Formula	Symmetry	Case	Functional	Calculated VBM–CBM gap [eV]
Ga3Pt2Mg4	-	film, in (100) orientation,, roughly 14 angstroms thick, using the ordered phase's crystallographic axes, outermost magnesium atoms replaced by lithium	rVV10	0.00
SnHfCd2Cu4S8	Amm2	-	M08-SO	3.96